First-principles data

According to r2SCAN+rVV10, the (102) AgMo₂AsS₃ surface (space group Pm) has a γ_surf of 0.9 J/m2. According to r²SCAN, the (112) CuSi₂N₃ surface (space group Imm2) (remark: may be polar) has a γ_surf of 2.3 J/m2. At the r²SCAN level, a (010)-oriented surface of bismuth vanadium technetium oxide (BiVTcO₆) (space group P1) (remark: may be polar) shows a γ_surf of 0.7 J/m2. At the r²SCAN level, the (112) surface of Sc3RuC4 (space group Immm) shows a γ_surf of 1.7 J/m2. According to r2SCAN+rVV10, a (112̄)-oriented surface of mercury rhenium chloride (HgReCl₆) (space group C2) (remark: may be polar) has a γ_surf of 0.3 J/m2. According to r²SCAN, a (111)-oriented surface of B₄C (boron carbide) (space group Cm) (remark: may be polar) has a γ_surf of 3.2 J/m2. According to r²SCAN, a (112̄2)-oriented surface of lithium iron selenide (LiFeSe₂) (space group P3m1) (remark: perhaps lowered by a distortion) has a γ_surf of 0.3 J/m2. According to r²SCAN, the (10-11) surface of ScZrFe3Ge (space group P63mc) has a γ_surf of 2.1 J/m2. According to r²SCAN, the (112) Nb₂V₅BeSiB₄ surface (space group P4/mcc) has a γ_surf of 3.1 J/m2. According to r2SCAN+rVV10, the (001) Mg₂SiSe₄ surface (space group I4̄) has a γ_surf of 0.6 J/m2. At the r2SCAN+rVV10 level, the (11-26) surface of In2SnTe (space group R3m) shows a γ_surf of 0.4 J/m2. At the r2SCAN+rVV10 level, the (001) surface of Y2O2Se (space group I4/mmm) shows a γ_surf of 1.1 J/m2. At the r²SCAN level, the (311̄) Ca₃TbAlTi₃O₁₂ surface (space group Pc) shows a γ_surf of 1.4 J/m2. At the r2SCAN+rVV10 level, a (012)-oriented surface of LiInI₄ (lithium tetraiodoindate) (space group P2₁/c) shows a γ_surf of 0.1 J/m2. According to r²SCAN, the (100) intermetallic LuNi₄Sn₂ surface (space group I4/mcm) (no spin) has a γ_surf of 1.4 J/m2. According to r2SCAN+U, a (111̄)-oriented surface of iron molybdenum fluoride (FeMoF₆) (space group C2/m) (remark: may be polar) has a γ_surf of 0.7 J/m2. At the r²SCAN level, the (061) intermetallic MnFe₂ surface (space group Cmcm) (remark: perhaps lowered by a distortion) shows a γ_surf of 1.9 J/m2. According to r²SCAN, a (010)-oriented surface of KVO₃ (potassium metavanadate) (space group Pbcm) has a γ_surf of 0.3 J/m2. At the r2SCAN+rVV10 level, the (213) surface of Cu2MgSnS4 (space group I-4) (remark: may be polar) shows a γ_surf of 0.7 J/m2. At the r²SCAN level, the (100) intermetallic Ti₂NbV surface (space group Fm3̄m) shows a γ_surf of 1.9 J/m2. At the r²SCAN level, a (120)-oriented surface of magnesium zinc telluride (MgZnTe₂) (space group Pna2₁) shows a γ_surf of 0.3 J/m2. According to r2SCAN+D4, the (10-4) surface of TeS2 (space group P2/c) has a γ_surf of 0.2 J/m2. According to r²SCAN, a (110)-oriented surface of WP (tungsten phosphide) (space group I4₁md) has a γ_surf of 1.8 J/m2. According to r²SCAN, a (0001)-oriented surface of zinc titanium oxide (Zn₂Ti₃O₈) (space group P3) (remark: perhaps lowered by a distortion) has a γ_surf of 0.9 J/m2. At the r2SCAN+U level, a (211)-oriented surface of Mo₂O₃ (molybdenum(III) oxide) (space group Pbcn) shows a γ_surf of 1.9 J/m2. At the r2SCAN+rVV10 level, the (100) Ag₂FeSbC₂O₄F₁₂ surface (space group Cm) (remark: may be polar) shows a γ_surf of 0.3 J/m2. According to r²SCAN, a (011̄3)-oriented surface of cobalt titanium nitride (CoTiN₂) (space group P3m1) has a γ_surf of 1.5 J/m2. At the r2SCAN+rVV10 level, a (011̄2)-oriented surface of CdSnAs₂ (cadmium tin arsenide) (space group R3̄m) shows a γ_surf of 0.7 J/m2. According to r²SCAN, the (110) Tl₂RaGeTe₄ surface (space group P4̄2₁c) has a γ_surf of 0.2 J/m2. At the r2SCAN+rVV10 level, a (201̄)-oriented surface of bismuth magnesium telluride (Bi₂Mg₈Te₅) (space group C2) shows a γ_surf of 0.5 J/m2. According to r²SCAN, the (120) perovskite YGaO₃ surface (space group Pnma) has a γ_surf of 1.5 J/m2. According to r²SCAN, a (112̄1)-oriented surface of Cs₂C₂ (cesium acetylide) (space group P6̄2m) has a γ_surf of 0.2 J/m2.